Calculated properties

Formula & Space group & Method & Result \\
\hline
Nb-Ni-In compound Nb2Ni2In & No. 136 & DFT (r2SCAN) & plasma energy ħω_p 2.01 eV; root-mean-square Fermi velocity 2.00 ×10⁵ m/s; ρλ 26.9 ×10⁻¹⁶ Ω m²; minimum unscreened plasma frequency 1.57 eV; max. plasma freq. 2.20 eV; ρλ product along the best axis 23.3 ×10⁻¹⁶ Ω m² \\
EuAl2Se2S2 & Cccm & r²SCAN+rVV10 & V/N 24.3 Å3/atom \\